We ran r2SCAN on the lithium magnesium oxide Li6MgO4 in Fd-3m and found that its formation energy is -2.1 eV per atom.

When the Pd-Cu-Ga compound Pd5Cu2Ga in Pbam is calculated with r2SCAN, the formation energy is -0.3 eV per atom.

When the scandium hafnium nitride Sc4HfN3 in P6_3/mmc is calculated with r2SCAN, the formation energy is -1.6 eV per atom.

When the Ti-Ru-Be compound Ti2RuBe in P4/mmm is calculated with r2SCAN, the formation energy is -0.5 eV per atom.

We ran r2SCAN on Sn7Nb12O44 in P-1 and found that its formation energy is -2.5 eV per atom.

When the lanthanum rhodium telluride La5RhTe4 in R-3m is calculated with r2SCAN+rVV10, the formation energy is -1.6 eV per atom.

When KBa3Sn2TaO10 in P4/mmm is calculated with r2SCAN, the formation energy is -2.7 eV per atom.

We ran r2SCAN on the Yb-Ni-Cd-Sn compound Yb2NiCdSn2 in Pmc2_1 and found that its formation energy is -0.5 eV per atom.